Simulation summary

We ran r²SCAN+rVV10 with HSE06 band edges on Ta on the Ga site (TaGa) in ordered Ga0.5Al0.5Sb in No. 115 (ordered alloy) and found that its maximum stable charge state, q_max is 1 e and its minimum stable charge q_min is 0.00 e. We ran DD-RSH-CAM on C on the As site (CAs) in ordered In0.25Al0.75As in No. 215 (ordered alloy) (remark: this method missed its lab check) and found that its maximum stable charge state, q_max is 0.00 e and its minimum stable charge q_min is -1 e. When Mg on the Al site (MgAl) in ordered AlSb0.75As0.25 in No. 215 (ordered alloy) is calculated with DD-RSH-CAM (remark: this method missed its lab check), the maximum stable charge state, q_max is 0.00 e and the minimum stable charge q_min is -1 e. When an interstitial Mo atom (Mo_i) in ordered AlSb0.125As0.875 in No. 216 (ordered alloy) is calculated with DD-RSH-CAM (remark: a lower state may be missing; a further charge may be stable; this method missed its lab check), the maximum stable charge state, q_max is 2 e and the minimum stable charge q_min is 0.00 e. We ran DD-RSH-CAM on interstitial As in ZnTe in F-43m (remark: a lower state may be missing; a charge may not be stable; a further charge may be stable; this method missed its lab check) and found that its maximum stable charge state, q_max is 3 e. When Ge on the As site (GeAs) in luzonite Ga0.75Al0.25As (ordered alloy) is calculated with r²SCAN with HSE06 band edges (remark: this method missed its lab check), the maximum stable charge state, q_max is 0.00 e and the minimum stable charge q_min is -1 e. When an interstitial Ni atom (Ni_i) in tungstia (WO3) in No. 14 is calculated with HSE06 (remark: a lower state may be missing; a further charge may be stable; this method missed its lab check), the maximum stable charge state, q_max is 3 e and the minimum stable charge q_min is 0.00 e. When Pt on the Hf site (PtHf) in ordered Hf0.5Zr0.5O2 in No. 2 (ordered alloy) is calculated with HSE06 (remark: a charge may not be stable; the carriers may be the host's own), the maximum stable charge state, q_max is 2 e. When Sn on the Mg site (SnMg) in ordered Mg0.75Cd0.25Te in No. 215 (ordered alloy) is calculated with r²SCAN+rVV10 with HSE06 band edges, the maximum stable charge state, q_max is 2 e and the minimum stable charge q_min is 0.00 e. When Cl on As's site in Al2SbAs in P-4m2 (an ordered alloy) is calculated with DD-RSH-CAM, the maximum stable charge state, q_max is 2 e and the minimum stable charge q_min is 0.00 e. We ran r²SCAN with HSE06 band edges on Rh on the Al site (RhAl) in YAl3N4 in No. 8 (atomically ordered alloy, substitution at the 2a Wyckoff site, 4 neighbouring N atoms, average site–N distance 1.95 Å) and found that its maximum stable charge state, q_max is 2 e and its minimum stable charge q_min is -2 e. When Ni on the Al site (NiAl) in ordered In0.25Al0.75P in No. 215 (ordered alloy) is calculated with HSE06 (remark: this method missed its lab check), the maximum stable charge state, q_max is 0.00 e and the minimum stable charge q_min is -2 e.